First-principles data

| Crystal | Symmetry | Case | Theory | Remark | Midgap formation energy [eV] |
|---|---|---|---|---|---|
| As2Se3 | Pnma | Se vacancy (V_Se), 4c site (0.21, 0.25, 0.31), most favorable growth conditions for this defect | r²SCAN+rVV10 with HSE06 band edges | further charges may be stable; The perfect crystal gains by a distortion that a defect or a carrier set off in another calculation, so it is probably unstable at 0 K, and these numbers are for the undistorted form; From another starting structure this defect rearranged the whole cell, so a lower form exists, its energies are upper limits, and its levels may be wrong | 0.70 |
| ordered ZnSe0.5S0.5 | R3m | N-on-S substitution (N_S), in the growth regime where the defect forms most readily | r²SCAN with HSE06 band edges | - | 1.52 |
| stannite Cu2ZnGeSe4 | I-42m | Al on Ge's site, in the growth that favours it most | r²SCAN with HSE06 band edges | - | 0.33 |
| ordered Hf0.75Zr0.25O2 | P-1 | antisite Hf on the Zr sublattice (Hf_Zr), in the growth regime where the defect forms most readily | r²SCAN with HSE06 band edges | further charges may be stable; Its formation energy is below zero at every Fermi level, so either the crystal takes up this defect in bulk, or a competing phase that would limit it isn't listed | -0.19 |